* Ga4In2SeS5, ultrathin sheet: GGA-PBEsol (remark: doubtful) electron affinity 4.5 eV
* monoclinic Ga6P3Sb2As(100) slab in C2, 18.4-Å-thick slab: HSE06@PBE electron affinity 3.9 eV
* ZrO2, (100) film, about 8 Å thick: GGA-PBEsol electron affinity 3.8 eV
* monoclinic ordered W0.5Mo0.5S1.25Se0.75 in Cm, ultrathin sheet, 2 layers thick: r2SCAN+rVV10 (remark: doubtful) electron affinity 3.8 eV